Simulation summary

r2SCAN meta-GGA predicts that BaPdSn3 (space group No. 107) has a phonon-limited resistivity at 300 K along the most conductive direction (r2SCAN) of 17.30 micro-ohm cm, a maximum-to-minimum directional resistivity ratio from the r²SCAN functional of 1.62, a r2SCAN electron-phonon resistivity at 77 K in the Ziman approximation of 4.05 micro-ohm cm, a r2SCAN phonon-limited TCR at 300 K of 0.35 % per K, an electron momentum relaxation time at 300 K (Drude model) of 11.7 fs and an unscreened plasma frequency ω_p from the r²SCAN functional of 4.60 eV.
PET-OMat, harmonic, on a structure that the potential relaxed and DFT didn't predicts that MgNiOsH7 (space group R3) (element: H) has a frequency of the softest zone-centre optic mode with a machine-learning interatomic potential (negative when imaginary) of 19 1/cm, a maximum phonon frequency at Γ from a machine-learned interatomic potential (no NAC) of 2077 1/cm, a lowest cell-doubling zone-boundary phonon frequency (MLIP, imaginary modes shown as negative) of -78 1/cm, a largest imaginary phonon frequency from a machine-learning potential (given as negative, 0 if none) of -78 1/cm and a phonon ω_max (MLIP) of 2077 1/cm.
r2SCAN meta-GGA predicts that Mo2ReTc (space group P42/mmc) has a heat of formation of 0.04 eV/atom.
r2SCAN+D4 predicts that SO3 (space group No. 14) has a heat of formation of -1.15 eV/atom. Measurements on it find a formation enthalpy of -454.5 kJ/mol (β, 298 K).
r2SCAN meta-GGA gives ReAsO6 (space group No. 148) a low-frequency dielectric constant of 57.0.
r2SCAN meta-GGA gives Mo4TcSiB2 (space group I4/mcm) a flat-surface solar absorptance of 31 %, a LSPR quality factor −ε′/ε″ (λ = 633 nm) of 0.65, a reflectance at 633 nm of 66 %, a visible light transmittance of a film 10 nm thick of 27 %, a reflectance contrast between polarisations at 633 nm of 1 points and an intermediate-to-maximum principal plasma frequency ratio of 1.
GGA-PBE gives YCuOTe (space group No. 129) a heat of formation of -1.82 eV/atom.
r2SCAN+rVV10 gives Ti6PdAl (space group Pm-3) (remark: the magnetic order is undecided) a maximum atomic magnetic moment μ_max of 0.41 Bohr magnetons, a volume magnetization μ_0M of 0.21 T, a magnitude of the spin polarisation P at the Fermi energy of 40 % and a lowest energy among non-FM spin configurations, referenced to FM of 1 meV per magnetic atom.